the reaction SiH3N(CH3)2* → SiH2N(CH3)2* + H* on Ni/Si-terminated NiSi(111) precovered with 2.6 PF3 per nm², 1.16 nm² cell by RPBE//rev-vdW-DF2 (remark: the layer rearranges into a higher form than its reference, and a lower one may exist; an adsorbed state may be short-lived; the saddle has no imaginary mode on a rigid slab; the reactant is unbound in this method, so this means little) => Ea from the adsorbed reactant 0.60 eV
SiO2-on-silicon system with (001) substrate orientation, O atom (bonded to 2 Si at 1.61 to 1.66 Å with an angle of 135°; 3.6 Å from the defect's centre; 0.5 Å into the Si from the interface) at a Si dangling bond (backed by three Si, a model of the Pb1 centre) with Sb in place of the Si (charge 0; 0.3 Å into the Si from the interface) in a stack by HSE06 ΔSCF (remark: atoms' shifts narrowly missed their lab check; one small model of the interface; includes this model's interface dipole) => O 1s chemical shift from the average binding energy in the bulk-like region of the amorphous SiO2 in the absence of the defect -1.49 eV